DFT results

| Compound | Space group | Method | Average volume of gadolinium atoms by Bader partitioning [Å3] | Average volume of indium atoms by Bader partitioning [Å3] | Average volume of chlorine atoms by Bader partitioning [Å3] |
|---|---|---|---|---|---|
| monoclinic GdInCl₆ | C2 | r2SCAN+rVV10 | 16.2 | 13.5 | 32.4 |